First-principles data

Task: estimate the HSE06 result for a (100)-oriented surface of Al1 Cs1 H2 [Cmcm] (8.9 Å thick).
Answer: slab thickness between the outermost nuclei 8.354 Å and min. internuclear distance 1.661 Å

Q: What does r²SCAN give for the (100) surface of NaCa3Bi2H [Immm] (11.5 Å film)?
A: The slab thickness between the outermost nuclei is 10.94 Å and the min. internuclear distance is 2.253 Å.